DFT results

La2MnIrN4 (space group C2/c, No. 15)
functional: r2SCAN meta-GGA
crystallographic density Dx: 8.36 g/cm3
decomposition energy (negative if stable): 35 meV per atom
E_coh per atom: 5.65 eV per atom
Fermi-level density of states: 0.16 per eV per atom

Mo3S7 (space group P-1, No. 2)
functional: r2SCAN+rVV10
crystallographic density Dx: 4.40 g/cm3
decomposition energy (negative if stable): 17 meV per atom
E_coh per atom: 4.83 eV per atom

BaAgCuSiSe4 (space group I-4, No. 82)
functional: r2SCAN+rVV10
crystallographic density Dx: 5.52 g/cm3
decomposition energy (negative if stable): 23 meV per atom
E_coh per atom: 4.04 eV per atom

Sr2NbMoO6 (space group P4/mcc, No. 124)
functional: r2SCAN meta-GGA
crystallographic density Dx: 5.90 g/cm3
decomposition energy (negative if stable): 5 meV per atom
E_coh per atom: 6.18 eV per atom